{"compound": "CsKAgSb", "space_group": "#40", "system": "Ag_K× defect, 32-atom simulation cell, with respect to the elemental phases", "method": "MS0", "remark": "doubtful: it includes the strain energy of another functional's geometry", "defect formation enthalpy ΔH_f [eV]": 1.6}
{"compound": "YNb₂Al₄", "space_group": "#139", "system": "Y_Al× defect, 28-atom simulation cell, with respect to the elemental phases", "method": "OFR2", "remark": "doubtful: it includes the strain energy of another functional's geometry", "defect formation enthalpy ΔH_f [eV]": 2.3}
{"compound": "FrTl₂F₇", "space_group": "#65", "system": "Hᵢ× defect, 30-atom simulation cell, with respect to the elemental phases", "method": "LDA", "remark": "doubtful: it includes the strain energy of another functional's geometry", "defect formation enthalpy ΔH_f [eV]": 2.2}
{"compound": "Mg6In2N", "space_group": "P4/mmm", "system": "neutral Ne interstitial, 36-atom cell, from the pure elements", "method": "r2SCAN+D3(BJ)", "defect formation enthalpy ΔH_f [eV]": 2.8}
{"compound": "HfTaNbN3", "space_group": "P3m1", "system": "neutral Ta vacancy (site 2 of 2), 48-atom cell, from the pure elements", "method": "r2SCAN", "defect formation enthalpy ΔH_f [eV]": 2.0}
{"compound": "SrLaCoH₆", "space_group": "#216", "system": "Va_La× defect, 36-atom simulation cell, with respect to the elemental phases", "method": "r2SCAN", "remark": "doubtful", "defect formation enthalpy ΔH_f [eV]": 2.5}
{"compound": "Mo₂Si", "space_group": "#140", "system": "Va_Si× defect, silicon-rich, 24 atoms/cell", "method": "PBEsol", "defect formation enthalpy ΔH_f [eV]": 2.8}
{"compound": "RhPdCuAl", "space_group": "F-43m", "system": "neutral Rh vacancy, 32-atom cell, from the pure elements", "method": "HSE06", "remark": "doubtful: it includes the strain energy of another functional's geometry", "defect formation enthalpy ΔH_f [eV]": 1.7}
{"compound": "Ti9NbZn2", "space_group": "P4/mmm", "system": "neutral Ti vacancy (site 2 of 4), 24-atom cell, from the pure elements", "method": "HSE06", "remark": "doubtful: it includes the strain energy of another functional's geometry", "defect formation enthalpy ΔH_f [eV]": 2.3}
{"compound": "ZnP₂O₄H₄", "space_group": "#51", "system": "Pᵢ× defect, 44-atom simulation cell, with respect to the elemental phases", "method": "PET-OMat-S+D3(BJ) (machine-learned potential)", "defect formation enthalpy ΔH_f [eV]": 1.5}
{"compound": "AgH₂SO₅", "space_group": "#2", "system": "Va_H× defect (site 1 of 2), 36-atom simulation cell, with respect to the elemental phases", "method": "HSE06", "remark": "doubtful: it includes the strain energy of another functional's geometry", "defect formation enthalpy ΔH_f [eV]": 1.3}
{"compound": "Bi2InSe4I", "space_group": "C2/m", "system": "neutral Kr interstitial, 24-atom cell, from the pure elements", "method": "PBEsol", "defect formation enthalpy ΔH_f [eV]": 2.2}
{"compound": "In5Ga3P8", "space_group": "Cm", "system": "neutral O interstitial, 32-atom cell, from the pure elements", "method": "LDA", "remark": "doubtful: it includes the strain energy of another functional's geometry", "defect formation enthalpy ΔH_f [eV]": -2.1}
{"compound": "La₃Pt₄Ge₂Si₂", "space_group": "#71", "system": "Laᵢ× defect, 33-atom simulation cell, with respect to the elemental phases", "method": "SOGGA11", "remark": "doubtful: it includes the strain energy of another functional's geometry", "defect formation enthalpy ΔH_f [eV]": 2.3}
{"compound": "MgZnAl", "space_group": "#157", "system": "Va_Zn× defect (next to 6 Al and 3 Mg), 27-atom simulation cell, with respect to the elemental phases", "method": "PBEsol", "defect formation enthalpy ΔH_f [eV]": 1.0}
{"compound": "Pb₃SnS₄", "space_group": "#11", "system": "Va_Sn× defect, 32-atom simulation cell, with respect to the elemental phases", "method": "HSE06", "defect formation enthalpy ΔH_f [eV]": 1.3}